DFT results

Formula	Symmetry	Case	Functional	Remark	Result
Co3Rh2Ru	P3m1, No. 156	-	LDA	doubtful: it includes the strain energy of another functional's geometry	enthalpy of formation 0.1 eV per atom
NbLuO2Se2	P-4m2, No. 115	at p = 8 GPa	PBE	-	average DOS within approximately ±0.2 eV of the Fermi level 0.256 states/eV per atom